DFT results

Calculations on Ti3S2Se4 (#164) with HSE06+D3(BJ) yield an elastic constant C33 of 65.89 GPa, an elastic constant C44 of 25.32 GPa and a Poisson's ratio (Hill average) of 0.186.
Calculations on Hf4AuGeN2 (#187) with DFT (PBEsol) yield an elastic constant C33 of 323.2 GPa, an elastic constant C44 of 102.8 GPa, a Poisson's ratio (Hill average) of 0.293, a longitudinal speed of sound in a polycrystal of 4.728 km/s, a transverse speed of sound in a polycrystal of 2.559 km/s and an elastic Debye temperature of 343.2 K.
With DFT (PBEsol), we obtain for CsRb2TlCl4 (#139) an elastic constant C33 of 40.99 GPa, an elastic constant C44 of 4.33 GPa, a highest zone-centre vibration of the computed cell of 146.3 cm⁻¹, a Poisson's ratio (Hill average) of 0.307, a longitudinal speed of sound in a polycrystal of 2.709 km/s and a transverse speed of sound in a polycrystal of 1.430 km/s.
Calculations on NbTiSi (P-62m) with DFT (PBEsol) yield an elastic constant C33 of 261.1 GPa, an elastic constant C44 of 111.4 GPa, a Poisson's ratio (Hill average) of 0.278, a longitudinal speed of sound in a polycrystal of 7.133 km/s, a transverse speed of sound in a polycrystal of 3.956 km/s and an elastic Debye temperature of 525.9 K.
With r2SCAN meta-GGA, we obtain for Nb3VP4 (P3m1) an elastic constant C33 of 264.7 GPa, an elastic constant C44 of 150.3 GPa, a Poisson's ratio (Hill average) of 0.274, a longitudinal speed of sound in a polycrystal of 7.060 km/s, a transverse speed of sound in a polycrystal of 3.937 km/s and an elastic Debye temperature of 522.3 K.
Calculations on YIrCoSi2 (#119) with DFT (PBEsol) yield an elastic constant C33 of 292.1 GPa, an elastic constant C44 of 110.4 GPa, a Drude plasma energy (mean over directions) of 4.089 eV, a Drude plasma energy (in the basal plane) of 3.478 eV, a Drude plasma energy (along c) of 5.096 eV and a resistivity times mean free path, ρλ (mean over directions) of 15.39 10⁻¹⁶ Ω m².
With DFT (PBEsol), we obtain for In4SnS3 (#139) an elastic constant C33 of 135.0 GPa, an elastic constant C44 of 19.98 GPa, a Poisson's ratio (Hill average) of 0.307, a longitudinal speed of sound in a polycrystal of 4.068 km/s, a transverse speed of sound in a polycrystal of 2.147 km/s and an elastic Debye temperature of 251.3 K.
With DFT (PBEsol), we obtain for CdNiOS (P4/nmm) an elastic constant C33 of 71.68 GPa, an elastic constant C44 of 4.81 GPa and a Poisson's ratio (Hill average) of 0.383.
Calculations on TiSnTaSe6 (#156) with rVV10 yield an elastic constant C33 of 44.85 GPa, an elastic constant C44 of 10.37 GPa and a Poisson's ratio (Hill average) of 0.266.
Calculations on Mg2SiSe4 (I-42m) with HSE06 hybrid DFT yield an elastic constant C33 of 37.34 GPa, an elastic constant C44 of 20.96 GPa, a Poisson's ratio (Hill average) of 0.311, a longitudinal speed of sound in a polycrystal of 3.807 km/s, a transverse speed of sound in a polycrystal of 1.996 km/s and an elastic Debye temperature of 221.0 K.
Calculations on LaCu2Si3 (#191) with r2SCAN meta-GGA yield an elastic constant C33 of 225.3 GPa, an elastic constant C44 of 50.54 GPa, a Poisson's ratio (Hill average) of 0.324, a longitudinal speed of sound in a polycrystal of 5.351 km/s, a transverse speed of sound in a polycrystal of 2.732 km/s and an elastic Debye temperature of 361.1 K.
With DFT (PBEsol), we obtain for SrAu2Al3 (#191) an elastic constant C33 of 198.8 GPa, an elastic constant C44 of 49.78 GPa, a Poisson's ratio (Hill average) of 0.275, a longitudinal speed of sound in a polycrystal of 4.385 km/s, a transverse speed of sound in a polycrystal of 2.444 km/s and an elastic Debye temperature of 300.4 K.